{"compound": "saddle point of the gas-phase HfCl4 + Si(CH3)(OSiH3)3 → Hf(CH3)Cl3 + SiCl(OSiH3)3 reaction", "system": "singlet path; second reactant: a molecular model of a methyl; surface modeled: a low-k organosilicate", "method": "ωB97X-D3(BJ)", "remark": "another of the model's groups binds in the highest saddle, which may lie too low", "r_Si–Cl (forming bond) [Å]": 2.11, "MBO(Si···Cl) for the bond being formed": 0.93}
{"compound": "MoCl adsorbed on Si-terminated tetragonal MoSi2(112) precovered with 7.3 Si per nm²", "system": "1.24 nm² cell", "method": "RPBE//rev-vdW-DF2", "remark": "the same calculation in rev-vdW-DF2 missed its lab check on clean surfaces; the surface itself rearranges; the layer rearranges into a higher form than its reference, and a lower one may exist; the search may have missed a lower arrangement of the layer", "E_form (ref. Mo(s), HCl(g), H2(g)) [eV]": -1.12, "shift in adsorption energy vs. the clean surface (positive if weaker) [eV]": 0.27}
{"compound": "an isolated pair of neutral Ru and Ag atoms", "system": "lowest electronic state found, head-on collision, by centre-of-mass energy", "method": "scalar-relativistic MP2", "remark": "not checked against measurements", "distance of closest approach at 1 eV [Å]": 1.997, "distance of closest approach at 3 eV [Å]": 1.884, "distance of closest approach at 10 eV [Å]": 1.674, "distance of closest approach at 30 eV [Å]": 1.431, "distance of closest approach at 100 eV [Å]": 1.161, "distance of closest approach at 300 eV [Å]": 0.923}
{"compound": "a-Al2O3 with a surface OH coverage of 7.2 per nm²", "system": "MoCl5 adsorbed on a full inhibitor layer of dichlorodimethylsilane (bound by SiMe2Cl2 + H* → SiC2H6Cl* + HCl; 3.6 per nm²), 1.11 nm² surface unit cell", "method": "optB88-vdW//r2SCAN+rVV10", "remark": "not checked against measurements; one patch of a glass that a learned potential made; the slab has a lower form", "adsorption energy for molecular (undissociated) adsorption, negative if favourable [eV]": -0.67}
{"compound": "isolated neutral Cr–Kr diatomic system", "system": "most stable electronic state found within the spin-unrestricted approach", "method": "scalar-relativistic r2SCAN", "S² expectation value at an internuclear distance of 2 Å": 12, "S² expectation value at an internuclear distance of 2.2 Å": 12, "S² expectation value at an internuclear distance of 2.4 Å": 12, "S² expectation value at an internuclear distance of 2.6 Å": 12, "S² expectation value at an internuclear distance of 2.8 Å": 12, "S² expectation value at an internuclear distance of 3 Å": 12}
{"compound": "Si-H bond cleavage in SiH(SiH3)2-H (Si cluster model) by aqueous F⁻", "system": "no further explicit waters, etchant at 1 mol/L", "method": "r2SCAN-D4/SMD//B3LYP-D4", "remark": "this method missed its lab check; with so few waters the separated reactants lie too high, so the etchant seems too reactive", "reactant-complex free energy at 25 °C, referenced to the free reactants [kJ/mol]": 14.9, "Gibbs free energy change from the separated reactants to the product complex at 25 °C [kJ/mol]": 59.9}
{"compound": "wurtzite-type CoO(0001) surface with a bridging OH coverage of 5.7 nm⁻² (model of the native oxide of Co)", "system": "reaction [C6H5N]H* + HfCl4 → [C6H5N]HfCl3* + HCl at a full inhibitor layer of aniline (bound by aniline + OH* → C6H6N* + H2O; 3.6 per nm²), 1.40 nm² surface unit cell", "method": "rev-vdW-DF2//r2SCAN+rVV10", "remark": "not checked against measurements; other bonds change too; this method nearly closes the oxide's gap", "reaction energy from the separated reactants to the separated products [eV]": 1.73}
{"compound": "a-HfO2 with a surface OH coverage of 6.7 per nm²", "system": "reaction [C2H5S]* + HfCl4 → Cl* + [C2H5S]HfCl3 at a full inhibitor layer of ethanethiol (bound by EtSH + OH* → C2H5S* + H2O; 3.3 per nm²), 10 Pa gas pressure, 1.19 nm² cell", "method": "transition-state theory on optB88-vdW//r2SCAN+rVV10", "remark": "not checked against measurements; from a constrained structure, not a true saddle; in the adsorbed product the ligand only bridges to the surface; one patch of a glass that a learned potential made; the constraint may raise the top; the products lie above the transition state; with estimated vibrations", "log10 of the site-normalized net reaction rate in s⁻¹ at 150 °C, with competing channels neglected": 1.6, "log10 of the site-normalized net reaction rate in s⁻¹ at 250 °C, with competing channels neglected": 3.4, "log10 of the site-normalized net reaction rate in s⁻¹ at 350 °C, with competing channels neglected": 2.8}
{"compound": "Al3Hf", "space_group": "I4/mmm", "system": "antisite disorder, D022 structure, long-range order parameter 0.75, where 1 is ordered and 0 random, atoms at rest, averaged over directions", "method": "r2SCAN + Kubo-Greenwood on PBEsol geometries", "remark": "not checked against measurements; spin-orbit coupling, which is left out, would probably raise it", "residual (zero-temperature) resistivity [micro-ohm cm]": 130}
{"compound": "I atom loss from gaseous TaI5 to form TaI4", "method": "B2GP-PLYP-D3(BJ)//ωB97X-D3(BJ)", "remark": "not checked against measurements", "ΔE_diss(0 K) [eV]": 2.26}
{"compound": "monoclinic Ga2O3", "system": "Hf_Ga, lowest-energy configuration for each charge state", "method": "r²SCAN", "remark": "not checked against measurements", "lowest eigenvalue of the elastic dipole tensor in charge state +1, with the Fermi level at the VBM (positive for lattice expansion) [eV]": 7.6, "middle of the three eigenvalues of the elastic dipole P, charge state q = +1, Fermi level pinned at the VBM, P > 0 for expansion [eV]": 8.9, "largest eigenvalue of the defect force-dipole tensor at charge +1, with the Fermi level at the valence band edge (positive when the defect expands the lattice) [eV]": 10.0}
{"compound": "bare Cu(111)", "system": "reaction [C2H5S]* + HfCp(NMe2)3 → NMe2* + [C2H5S]Hf(C5H5)(NMe2)2 (HfCp(NMe2)3 = (cyclopentadienyl)tris(dimethylamido)hafnium) at a full inhibitor layer of ethanethiol (bound by EtSH → C2H5S* + ½ H2; 6.1 per nm²), less one molecule per cell,, 1.48 nm² cell", "method": "optB88-vdW//r2SCAN+rVV10", "remark": "not checked against measurements; from a constrained structure, not a true saddle", "energy of the transition state with respect to the separated reactants [eV]": 1.80, "activation energy E_a referenced to the adsorbed state [eV]": 2.79}
{"compound": "gaseous Ir(OAc)2", "system": "name: bis(acetato)iridium", "method": "B2GP-PLYP-D3(BJ)//ωB97X-D3(BJ)", "remark": "not checked against measurements", "IP_ad [eV]": 8.00, "vertical first electron affinity [eV]": 1.18, "EA_adiab [eV]": 1.29, "anion VDE [eV]": 1.47}
{"compound": "reaction Rh(C2H4)2(Cp)* + O* → Rh(cyclo[CCHCHCHCH])(C2H4)2* + OH* on Rh(111)", "method": "rev-vdW-DF2", "remark": "this method puts whole depositions too far uphill", "surface reaction energy ΔE, each adsorbate in its own cell [eV]": -1.45}
{"compound": "surface reaction Ti(NH2)Cl4_ads → Ti(NH2)Cl3_ads + Cl_ads on TiN(100), N/Ti termination", "method": "RPBE//rev-vdW-DF2", "remark": "this method puts whole depositions too far uphill", "surface reaction energy ΔE, each adsorbate in its own cell [eV]": -0.72}
{"compound": "B in place of one Ru atom 2.3 Å below the stepped Ru(10-15) surface", "method": "BEEF-vdW on rescaled rev-vdW-DF2 geometries", "remark": "the same calculation in rev-vdW-DF2 missed its lab check on pure metals", "formation energy of substitutional B at the Ru site relative to BH3(g) − 3/2 H2(g) and Ru(s) [eV]": 0.29, "E_segr from a like site at 3.9 Å depth to this site (negative if exothermic) [eV]": -0.76}